Simulation summary

- the aqueous oxidation of the Ge-H bond of Ge(SiH3)2F-H (a cluster model of SiGe) by HO2⁻, 3 further explicit waters, etchant at 1 mol/L, multistep oxidation: r²SCAN-D4/SMD//B3LYP-D4 (remark: this method missed its lab check; ωB97M-V's barriers for Ge and SiGe are far above those from measured etch rates) Gibbs energy barrier at 25 °C (largest rise from the reactants or any minimum reached first) 71.6 kJ/mol, log10 of the Eyring rate per bond in s⁻¹ (25 °C, 1 mol/L of etchant) 0.3
- Si-N cleavage by F⁻(aq) + NH4⁺(aq) in Si(OH)3-NH2 (SiN cluster model), extra explicit H2O: 3, etchant: 1 mol/L, preassociated, mechanism: associative: ωB97M-V/SMD//B3LYP-D4 (remark: this method missed its lab check; ωB97M-V's Si-N barriers are far below those from measured etch rates) Gibbs energy barrier at 25 °C (largest rise from the reactants or any minimum reached first) 40.8 kJ/mol, log10 of the Eyring rate per bond in s⁻¹ (25 °C, 1 mol/L of preassociated etchant) 5.6
- aqueous cleavage of the Ge-F bond of [GeF5-F]²⁻ by acid hydrolysis with H3O⁺, 3 further explicit waters, etchant at 1 mol/L, an alternative to the lowest path found, dissociative path: PBE0-D3(BJ)/SMD//B3LYP-D4 (remark: this method missed its lab check; the vibrations don't confirm a saddle) Gibbs energy barrier at 25 °C (largest rise from the reactants or any minimum reached first) 70.7 kJ/mol
- reaction of H3O⁺(aq) with the GaAs model cluster Ga(OH)2(H2O)-AsH2 that hydrolyzes the Ga–As bond, with 4 extra water molecules treated explicitly, 1 mol L⁻¹ etchant, via hydrolysis: LC-ωPBE-D3(BJ)/SMD//B3LYP-D4 (remark: this method missed its lab check; the metal has fewer neighbors than in many solids, so may react far more easily than its film; the metal may hold too few waters; ωB97M-V's barriers on metals are below measured ones) Gibbs energy barrier at 25 °C (largest rise from the reactants or any minimum reached first) 61.9 kJ/mol, log10 of the Eyring rate per bond in s⁻¹ (25 °C, 1 mol/L of etchant) 1.9
- aqueous oxidation of the Si-H bond of Si(OSiH3)3-H (a cluster model of silicon's native oxide) by H2O2 with NH3, 3 additional explicit water molecules, 1 M preassociated etchant, stepwise oxidation: LC-ωPBE-D3(BJ)/SMD//B3LYP-D4 (remark: this method missed its lab check) Gibbs energy barrier at 25 °C (largest rise from the reactants or any minimum reached first) 109.7 kJ/mol, log10 of the Eyring rate per bond in s⁻¹ (25 °C, 1 mol/L of preassociated etchant) -6.4
- oxidation of the Si–Si bond in the silicon cluster model SiH2(OH)-SiH2SiH3 by HO2⁻ in aqueous solution, stepwise oxidative pathway, 1 M etchant, 3 added explicit waters: LC-ωPBE-D3(BJ)/SMD//B3LYP-D4 (remark: this method missed its lab check) Gibbs energy barrier at 25 °C (largest rise from the reactants or any minimum reached first) 44.4 kJ/mol, log10 of the Eyring rate per bond in s⁻¹ (25 °C, 1 mol/L of etchant) 5.0
- the aqueous cleavage of the Si-C bond of SiF3-CH3 (a cluster model of a low-k organosilicate) by HF, 4 further explicit waters, etchant at 1 mol/L, associative path: DLPNO-CCSD(T)/CBS//B3LYP-D4 plus ωB97M-V/SMD solvation (remark: this method missed its lab check) Gibbs energy barrier at 25 °C (largest rise from the reactants or any minimum reached first) 149.1 kJ/mol, log10 of the Eyring rate per bond in s⁻¹ (25 °C, 1 mol/L of etchant) -13.3
- wet chemical oxidation of the Ga-As bond in GaAs (cluster model GaCl2(H2O)-AsH2) by aqueous H2O2, stepwise oxidative pathway, 1 M etchant, 3 added explicit waters: LC-ωPBE-D3(BJ)/SMD//B3LYP-D4 (remark: this method missed its lab check; B3LYP-D4 and ωB97M-V disagree, so the saddle may be misplaced; the metal has fewer neighbors than in many solids, so may react far more easily than its film; the metal may hold too few waters; ωB97M-V's barriers on metals are below measured ones) Gibbs energy barrier at 25 °C (largest rise from the reactants or any minimum reached first) 120.0 kJ/mol, log10 of the Eyring rate per bond in s⁻¹ (25 °C, 1 mol/L of etchant) -8.2
- aqueous Zr-O scission with NH3 as the etching species (Zr(OH)3-OZr(OH)3 cluster for ZrO2), 3 extra explicit H2O, [etchant] = 1 M, incoming ligand coordinates to the metal first: ωB97M-V/SMD//B3LYP-D4 (remark: this method missed its lab check; the metal has fewer neighbors than in many solids, so may react far more easily than its film; the metal may hold too few waters; ωB97M-V's barriers on metals are below measured ones; forms with a further bridge, which can be much lower, were left out) Gibbs energy barrier at 25 °C (largest rise from the reactants or any minimum reached first) 66.0 kJ/mol, log10 of the Eyring rate per bond in s⁻¹ (25 °C, 1 mol/L of etchant) 1.2
- aqueous cleavage of the Zn-O bond of Zn(OH)(H2O)2-OZn(OH)(H2O)2 (a cluster model of an oxide of In, Ga, Zn or Sn, such as IGZO or ITO) by HF2⁻ with NH4⁺, 3 additional explicit water molecules, 1 M preassociated etchant, incoming ligand binds to the metal first: LC-ωPBE-D3(BJ)/SMD//B3LYP-D4 (remark: this method missed its lab check; the metal has fewer neighbors than in many solids, so may react far more easily than its film; the metal may hold too few waters; ωB97M-V's barriers on metals are below measured ones; forms with a further bridge, which can be much lower, were left out) Gibbs energy barrier at 25 °C (largest rise from the reactants or any minimum reached first, even off the path) 36.9 kJ/mol, log10 of the Eyring rate per bond in s⁻¹ (25 °C, 1 mol/L of preassociated etchant) 6.3
- Si-Si bond cleavage in SiH2(OH)-Si(OH)3 (a cluster model of silicon) by OH⁻ in aqueous solution, associative attack at 1 molar etchant, with 3 more water molecules included explicitly: PBE0-D3(BJ)/SMD//B3LYP-D4 (remark: this method missed its lab check) Gibbs energy barrier at 25 °C (largest rise from the reactants or any minimum reached first) 62.4 kJ/mol, log10 of the Eyring rate per bond in s⁻¹ (25 °C, 1 mol/L of etchant) 1.9
- Si-O hydrolysis aided by H2NCH2CH2NH2 (aqueous, SiO2 modeled as the cluster SiF3-OSi(OH)3), associative attack at 1 molar etchant, with 3 more water molecules included explicitly: ωB97M-V/SMD//B3LYP-D4 (remark: this method missed its lab check) Gibbs energy barrier at 25 °C (largest rise from the reactants or any minimum reached first) 38.9 kJ/mol, log10 of the Eyring rate per bond in s⁻¹ (25 °C, 1 mol/L of etchant) 6.0
- the aqueous cleavage of the V-O bond of VO(OH)2-OVO(OH)2 (a cluster model of V2O5) by HCl, 3 further explicit waters, etchant at 1 mol/L, its parts already together, a path on which the metal first binds the new group: r²SCAN-D4/SMD//B3LYP-D4 (remark: this method missed its lab check; the metal has fewer neighbors than in many solids, so may react far more easily than its film; the metal may hold too few waters; ωB97M-V's barriers on metals are below measured ones; forms with a further bridge, which can be much lower, were left out) Gibbs energy barrier at 25 °C (largest rise from the reactants or any minimum reached first) 55.8 kJ/mol, log10 of the Eyring rate per bond in s⁻¹ (25 °C, 1 mol/L of preassociated etchant) 3.0
- hydrolytic Si–N scission by the acid H3O⁺(aq) in a Si(NH2)3-NHSi(OH)3 cluster representing silicon nitride, associative attack at 1 molar etchant, with 3 more water molecules included explicitly: r²SCAN-D4/SMD//B3LYP-D4 (remark: this method missed its lab check; probably overstates the barrier, as another protonated group would leave first; ωB97M-V's Si-N barriers are far below those from measured etch rates) Gibbs energy barrier at 25 °C (largest rise from the reactants or any minimum reached first) 54.0 kJ/mol, log10 of the Eyring rate per bond in s⁻¹ (25 °C, 1 mol/L of etchant) 3.3
- aqueous cleavage of the Ge-O bond of Ge(GeH3)3-OGeH3 (a cluster model of germanium's native oxide) by OH⁻, associative attack at 1 molar etchant, with 3 more water molecules included explicitly: ωB97M-V/C-PCM//B3LYP-D4 (remark: this method missed its lab check; rough, as its top isn't a saddle) Gibbs energy barrier at 25 °C (largest rise from the reactants or any minimum reached first) 42.2 kJ/mol, log10 of the Eyring rate per bond in s⁻¹ (25 °C, 1 mol/L of etchant) 5.4
- hydrolytic Si–N scission by the acid H3O⁺(aq) in a Si(OH)3-NH2 cluster representing silicon nitride, associative attack at 1 molar etchant, with 4 more water molecules included explicitly: PBE0-D3(BJ)/SMD//B3LYP-D4 (remark: this method missed its lab check; ωB97M-V's Si-N barriers are far below those from measured etch rates) Gibbs energy barrier at 25 °C (largest rise from the reactants or any minimum reached first) 25.0 kJ/mol, log10 of the Eyring rate per bond in s⁻¹ (25 °C, 1 mol/L of etchant) 8.4
- aqueous oxidation of the Si-Si bond of Si(OH)-Si across the dimer of a nine-atom cage cut from Si(100) and capped with H (a cluster model of silicon) by HO2⁻, stepwise oxidative pathway, 1 M etchant, 3 added explicit waters: ωB97M-V/C-PCM//B3LYP-D4 (remark: this method missed its lab check) Gibbs energy barrier at 25 °C (largest rise from the reactants or any minimum reached first) 34.5 kJ/mol, log10 of the Eyring rate per bond in s⁻¹ (25 °C, 1 mol/L of etchant) 6.8
- reaction of H3O⁺(aq) with the GaSb model cluster Ga(OH)2(H2O)-SbH2 that hydrolyzes the Ga–Sb bond, with 3 extra water molecules treated explicitly, 1 mol L⁻¹ etchant, via hydrolysis: ωB97M-V/C-PCM//B3LYP-D4 (remark: this method missed its lab check; the metal has fewer neighbors than in many solids, so may react far more easily than its film; the metal may hold too few waters; ωB97M-V's barriers on metals are below measured ones) Gibbs energy barrier at 25 °C (largest rise from the reactants or any minimum reached first) 115.7 kJ/mol, log10 of the Eyring rate per bond in s⁻¹ (25 °C, 1 mol/L of etchant) -7.5
- reaction of H3O⁺(aq) with the GeTe model cluster GeH2(OH)-TeGeH3 that hydrolyzes the Ge–Te bond, adduct-free direct pathway, 1 M etchant, 3 added explicit waters: PBE0-D3(BJ)/SMD//B3LYP-D4 (remark: this method missed its lab check; probably too high, as the hydronium must stay beside the bond) Gibbs energy barrier at 25 °C (largest rise from the reactants or any minimum reached first) 101.3 kJ/mol, log10 of the Eyring rate per bond in s⁻¹ (25 °C, 1 mol/L of etchant) -4.9
- wet-chemical oxidation of SiGe by aqueous peracetic acid as modeled at the Ge-H bond of the Ge(SiH3)F2-H cluster, 3 additional explicit water molecules, 1 M etchant, stepwise oxidation, alternative to the lowest pathway found: LC-ωPBE-D3(BJ)/SMD//B3LYP-D4 (remark: this method missed its lab check; rough, as a constrained structure stands in for a saddle; ωB97M-V's barriers for Ge and SiGe are far above those from measured etch rates) Gibbs energy barrier at 25 °C (largest rise from the reactants or any minimum reached first) 160.4 kJ/mol
- H3PO4-assisted hydrolysis of the Si–N bond in SiH(NH2)2-NHSiH3 (a cluster model of H-rich nitride or polysilazane) in aqueous solution, 3 additional explicit H₂O, etchant at 1 mol L⁻¹, alternative pathway (associative) rather than the lowest found: LC-ωPBE-D3(BJ)/SMD//B3LYP-D4 (remark: this method missed its lab check; rough, as a constrained structure stands in for a saddle; ωB97M-V's Si-N barriers are far below those from measured etch rates) Gibbs energy barrier at 25 °C (largest rise from the reactants or any minimum reached first) 43.2 kJ/mol
- hydrolytic cleavage of the Si–H bond in Si(SiH3)F2-H (a cluster representing silicon) in liquid water, in pure water, 3 extra waters treated explicitly, associative pathway other than the most favorable one found: PBE0-D3(BJ)/SMD//B3LYP-D4 (remark: this method missed its lab check) Gibbs energy barrier at 25 °C (largest rise from the reactants or any minimum reached first) 57.9 kJ/mol
- aqueous cleavage of the Si-N bond of Si(OSi(OH)3)(OH)2-NHSiH3 (a cluster model of nitride with silica on it) by HF, associative attack at 1 molar etchant, with 3 more water molecules included explicitly: LC-ωPBE-D3(BJ)/SMD//B3LYP-D4 (remark: this method missed its lab check; ωB97M-V's Si-N barriers are far below those from measured etch rates) Gibbs energy barrier at 25 °C (largest rise from the reactants or any minimum reached first) 39.3 kJ/mol, log10 of the Eyring rate per bond in s⁻¹ (25 °C, 1 mol/L of etchant) 5.9
- aqueous cleavage of the Si-H bond of Si(OSiH3)3-H (a cluster model of silicon's native oxide) by HF with acetic acid, extra explicit H2O: 3, etchant: 1 mol/L, preassociated, mechanism: associative: r²SCAN-D4/SMD//B3LYP-D4 (remark: this method missed its lab check) Gibbs energy barrier at 25 °C (largest rise from the reactants or any minimum reached first) 63.7 kJ/mol, log10 of the Eyring rate per bond in s⁻¹ (25 °C, 1 mol/L of preassociated etchant) 1.6
- Ta–O bond cleavage in TaO(OH)2-OTaO(OH)2 (a cluster model of Ta2O5) by aqueous NH2OH attacking through its O atom, pathway other than the lowest located, new ligand first coordinates at the metal center, 3 additional waters treated explicitly, 1 molar etchant: PBE0-D3(BJ)/SMD//B3LYP-D4 (remark: this method missed its lab check; the metal has fewer neighbors than in many solids, so may react far more easily than its film; the metal may hold too few waters; ωB97M-V's barriers on metals are below measured ones; forms with a further bridge, which can be much lower, were left out) Gibbs energy barrier at 25 °C (largest rise from the reactants or any minimum reached first) 51.0 kJ/mol
- aqueous Si-F bond hydrolysis in the fluorinated SiO2 cluster model Si(OSiH3)3-F with H3PO4 assistance, associative attack at 1 molar etchant, with 3 more water molecules included explicitly: ωB97M-V/SMD//B3LYP-D4 (remark: this method missed its lab check) Gibbs energy barrier at 25 °C (largest rise from the reactants or any minimum reached first) 71.5 kJ/mol, log10 of the Eyring rate per bond in s⁻¹ (25 °C, 1 mol/L of etchant) 0.3, log10 of the second-order Eyring rate constant per bond in L mol⁻¹ s⁻¹ (25 °C, dilute limit) 0.3
- cleavage of the Ge–Si bond by aqueous HF2⁻ in the Ge(SiH3)(OH)2-SiH3 cluster model of SiGe, no further explicit waters, etchant at 1 mol/L, associative path: DLPNO-CCSD(T)/CBS//B3LYP-D4 plus ωB97M-V/SMD solvation (remark: this method missed its lab check; with so few waters the separated reactants lie too high, so the etchant seems too reactive; ωB97M-V's barriers for Ge and SiGe are far above those from measured etch rates) Gibbs energy barrier at 25 °C (largest rise from the reactants or any minimum reached first) 122.6 kJ/mol, log10 of the Eyring rate per bond in s⁻¹ (25 °C, 1 mol/L of etchant) -8.7
- aqueous reaction between the F⁻ anion and Si(OH)3-CH2SiH3 (a cluster analogue of SiC or SiCO) that breaks the Si–C linkage, 1 further explicit water, etchant at 1 mol/L, associative path: PBE0-D3(BJ)/SMD//B3LYP-D4 (remark: this method missed its lab check; B3LYP-D4 and ωB97M-V disagree, so the saddle may be misplaced; with so few waters the separated reactants lie too high, so the etchant seems too reactive) Gibbs energy barrier at 25 °C (largest rise from the reactants or any minimum reached first) 107.7 kJ/mol, log10 of the Eyring rate per bond in s⁻¹ (25 °C, 1 mol/L of etchant) -6.1
- hydrolytic Si–N scission by the acid H3O⁺(aq) in a Si(NHSiH3)(NH2)2-NHSiH3 cluster representing silicon nitride, 3 additional explicit H₂O, etchant at 1 mol L⁻¹, alternative pathway (associative) rather than the lowest found: PBE0-D3(BJ)/SMD//B3LYP-D4 (remark: this method missed its lab check; ωB97M-V's Si-N barriers are far below those from measured etch rates) Gibbs energy barrier at 25 °C (largest rise from the reactants or any minimum reached first) 69.1 kJ/mol
- aqueous cleavage of the Si-O bond of Si(OSi(OH)3)(OH)2-OSi(OH)3 (a cluster model of SiO2) by water, pure water, 3 explicit water molecules added, via the associative pathway: ωB97M-V/SMD//B3LYP-D4 (remark: this method missed its lab check) Gibbs energy barrier at 25 °C (largest rise from the reactants or any minimum reached first) 81.2 kJ/mol, log10 of the Eyring rate per bond in s⁻¹ (25 °C, in pure water) -1.4
- cleavage of the Si–N bond of the silicon nitride cluster model Si(NH2)2(OH)-N(SiH3)2 by HF in aqueous solution, associative attack at 1 molar etchant, with 3 more water molecules included explicitly: PBE0-D3(BJ)/SMD//B3LYP-D4 (remark: this method missed its lab check; probably overstates the barrier, as another protonated group would leave first; another path, with a much lower barrier, may be taken instead; ωB97M-V's Si-N barriers are far below those from measured etch rates) Gibbs energy barrier at 25 °C (largest rise from the reactants or any minimum reached first) 69.3 kJ/mol, log10 of the Eyring rate per bond in s⁻¹ (25 °C, 1 mol/L of etchant) 0.7
- the aqueous cleavage of the Si-N bond of Si(NH2)2(OH)-NHSiH3 (a cluster model of silicon nitride) by OH⁻, 3 further explicit waters, etchant at 1 mol/L, an alternative to the lowest path found, associative path: ωB97M-V/C-PCM//B3LYP-D4 (remark: this method missed its lab check; ωB97M-V's Si-N barriers are far below those from measured etch rates) Gibbs energy barrier at 25 °C (largest rise from the reactants or any minimum reached first) 78.8 kJ/mol